DFT results

When tetradymite (Bi2Te2S) (R-3m) is calculated with r2SCAN+rVV10, the hole effective mass in the ab plane is 0.28 m0 and the c-axis hole effective mass is 0.28 m0.
We ran r2SCAN on monoclinic K2O6TeZn2 (#12) and found that its hole effective mass along the b axis is 1.5 m0, its hole band mass in a direction inclined at 6° to [100] is 6.0 m0 and its m_h at 6° to the (001) plane normal is 38 m0.
We ran r2SCAN+U on tetragonal Cs3F7W (#127) and found that its c-axis hole effective mass is 16 m0.
When orthorhombic Ba3Bi2Pd (#62) is calculated with r2SCAN+rVV10, the hole effective mass along the b axis is 0.19 m0, the c-axis hole effective mass is 2.4 m0 and the hole effective mass along a is 2.5 m0.